RbBrF6 (rubidium hexafluorobromate) (space group R-3m), biaxially strained by +3% in the (10-10) plane, cell otherwise fixed by WC → computed E_g 3.69 eV
ScBiS2 (space group C2/c), -1.6% [010] uniaxial strain by r²SCAN → computed E_g 0.00 eV
As2S2Se (space group R-3m), at the lattice parameters of Sb2S2Se by r2SCAN+D3(BJ) → computed E_g 0.47 eV; vs measured: unstrained As2S2Se (amorphous): optical gap 1.79 eV (298 K, photon energy where absorption coefficient is about 8 cm-1, optical transmission)
ZrV3 (space group Fm-3m), at the lattice parameters of TiV3 by HSE06 → computed E_g 0.00 eV
chalcopyrite copper gallium diselenide by HSE06 → computed E_g 1.37 eV; vs measured: band gap 1.7 eV (chalcopyrite, 298 K)
YScInN3 (space group P3m1), -3% biaxial strain in the (0001) plane by DD-RSH-CAM → computed E_g 2.02 eV
Ti4CoPd (space group Cmmm) by PBEsol → computed E_g 0.00 eV
HfMo3N4 (space group Pm-3m), at the lattice parameters of HfTi3N4 by HISS → computed E_g 0.00 eV
CsRbSb2F8 (space group C2) by HSE06 → computed E_g 5.68 eV
WCu2Ni (space group P4/mmm) by HSE06 → computed E_g 0.00 eV
MgHg4Se4Te (space group I-4m2), +2.4% biaxial strain in the (001) plane by HSE06 → computed E_g 0.29 eV
Y3Sc2InN6 (space group P4/mmm) by HSE06 → computed E_g 1.22 eV
RbNbS3 (space group Amm2), at the lattice parameters of KNbS3 by optB88-vdW → computed E_g 0.00 eV
InAl3N4 (space group Amm2), +1.5% biaxial strain in the (001) plane by HSE12 → computed E_g 3.54 eV
Cu9Sn2Rh (space group Immm) by optB86b-vdW → computed E_g 0.00 eV
MgHgO2 (space group R-3m) by GW (G₀W₀@PBE) → computed E_g 2.94 eV
MgLi2SnSe3Te (space group Cm) by PBEsol → computed E_g 1.14 eV
Ca6S5Se (space group C2/m), under 2 GPa pressure by HISS → computed E_g 3.72 eV
HfCu4Ga (space group F-43m) by LDA → computed E_g 0.00 eV
CaYCu4 (space group F-43m) by r2SCAN-L → computed E_g 0.00 eV
Ta2WCN2 (space group Pm), at the lattice parameters of Ta2NbCN2 by HSE03+SOC → computed E_g 0.00 eV
BaSr3O3 (space group R3m) by evGW0@r2SCAN → computed E_g 0.93 eV
WSe3 (space group Im-3), -1% biaxial strain in the (001) plane by PBEsol → computed E_g 0.00 eV
C15 NbCo2, biaxially strained by +3% in the (001) plane, cell otherwise fixed by SCAN → computed E_g 0.00 eV; vs measured: unstrained NbCo2 (MgCu2 type, Fd-3m): band gap 0 eV (a metal, no gap)